Calculated properties

Task: estimate the HSEsol result for Co2Zn2Ge [P-3m1].
Answer: computed energy band gap 0.00 eV

Task: estimate the LAK result for rock-salt ZrN [Fm-3m] (-0.8% biaxial strain in the (111) plane).
Answer: computed energy band gap 0.00 eV
Measurements on unstrained ZrN (NaCl type, Fm-3m) find a band gap of 0 eV (a metal, no gap).

Task: estimate the HSE06 hybrid DFT result for MgScIrPt [P4mm].
Answer: computed energy band gap 0.00 eV

Task: estimate the DFT-LDA result for Ba4SeTe3 [Pmmm] (-2.4% biaxial strain in the (001) plane, other dimensions held).
Answer: computed energy band gap 1.17 eV

Task: estimate the HISS result for BaMg2SeS2 [Immm] (uniaxial strain ∥ [001]: +1.5%).
Answer: computed energy band gap 3.10 eV

Task: estimate the TM result for Y3AsTe2 [P-3m1].
Answer: computed energy band gap 0.00 eV

Q: What does GAM give for CuGa3As2Te2 [P-4m2] (+1% biaxial strain in the (110) plane)?
A: The computed energy band gap is 0.00 eV.

Q: What does vdW-DF3-opt2 give for RbBrF2 [P63/mmc]?
A: The computed energy band gap is 2.62 eV.

Task: estimate the optB88-vdW result for BaZnF5 [C2/c].
Answer: computed energy band gap 0.00 eV

Q: What does HSE03 give for KRb3Cl4F4 [Amm2]?
A: The computed energy band gap is 4.41 eV.

Q: What does vdW-DF2 give for TaW2N3 [P31m]?
A: The computed energy band gap is 0.00 eV.

Q: What does HSE06@PBE give for CaMg2Sb2 [P-3m1] (+1% biaxial strain in the (0001) plane)?
A: The computed energy band gap is 1.21 eV.

Task: estimate the HSEsol result for RaInO6I [P312].
Answer: computed energy band gap 3.84 eV

Task: estimate the HSE06 hybrid DFT result for Sn3SeTe2 [P-3m1].
Answer: computed energy band gap 0.00 eV

Q: What does SCAN give for ZrSiO4 [Pnc2] (on the lattice of TiSiO4)?
A: The computed energy band gap is 4.74 eV.
Experiment gives unstrained ZrSiO4 (phase not stated) a band gap of 6.5 eV.

Q: What does B3LYP give for MgCdTe2 [Pmc21]?
A: The computed energy band gap is 2.69 eV.

Q: What does HSE06 hybrid DFT give for AuGaS2 [I-42d]?
A: The computed energy band gap is 1.05 eV.

Q: What does rev-vdW-DF2 give for orthorhombic lanthanum orthotantalate (uniaxial strain ∥ [010]: -1%)?
A: The computed energy band gap is 3.38 eV.

Task: estimate the DFT-LDA result for Co3Ni [Pm-3m] (at 6 GPa).
Answer: computed energy band gap 0.00 eV

Q: What does r2SCAN+SOC give for TiZr2Pt [Ama2] (cell parameters taken from TiNb2Pt)?
A: The computed energy band gap is 0.00 eV.

Task: estimate the MS1 result for TaTi3Si2Ge2 [Pmmm].
Answer: computed energy band gap 0.00 eV

Task: estimate the HISS result for MoW3O12 [Pm].
Answer: computed energy band gap 3.25 eV

Q: What does DFT (PBEsol) give for In2B2O4SeS [Cm]?
A: The computed energy band gap is 1.55 eV.

Q: What does HSE06 hybrid DFT give for CuAlI4 [I-4]?
A: The computed energy band gap is 3.81 eV.